Within DD-RSH-CAM, magnesium-site tungsten in ordered Mg₀.₂₅Zn₀.₇₅Se (space group No. 215) (atomically ordered alloy) is found to have a highest stable charge of 2 e and a lowest stable charge of 0.00 e.